With DFT-PBEsol, we obtain for SrPd3Au2 [No. 191] an elastic stiffness constant C33 of 254.0 GPa, an elastic stiffness constant C44 of 49.04 GPa, an unscreened plasma energy averaged over polarisation directions of 4.197 eV, a basal-plane Drude plasma energy ħω_p of 3.586 eV, a Drude plasma energy ħω_p along the c axis of 5.209 eV and a ρ_0λ averaged over transport directions of 15.17 10⁻¹⁶ Ω m².
With DFT-PBEsol, we obtain for CsAgPbF6 [No. 149] an elastic stiffness constant C33 of 20.05 GPa, an elastic stiffness constant C44 of 8.62 GPa, a ν_VRH of 0.371, a polycrystalline longitudinal sound velocity of 2.443 km s⁻¹, a transverse elastic wave velocity in the polycrystal of 1.107 km s⁻¹ and a Debye temperature derived from elastic moduli of 132.1 K.
With DFT-PBEsol, we obtain for La2RhAuC [No. 123] an elastic stiffness constant C33 of 327.7 GPa, an elastic stiffness constant C44 of 21.73 GPa, an unscreened plasma energy averaged over polarisation directions of 4.275 eV, a basal-plane Drude plasma energy ħω_p of 4.123 eV, a Drude plasma energy ħω_p along the c axis of 4.564 eV and a ρ_0λ averaged over transport directions of 15.61 10⁻¹⁶ Ω m².
With DFT-PBEsol, we obtain for Cu3Ag3Al2 [P-62m] an elastic stiffness constant C33 of 211.2 GPa, an elastic stiffness constant C44 of 55.00 GPa, a ν_VRH of 0.305, a polycrystalline longitudinal sound velocity of 4.980 km s⁻¹, a transverse elastic wave velocity in the polycrystal of 2.636 km s⁻¹ and a Debye temperature derived from elastic moduli of 361.6 K.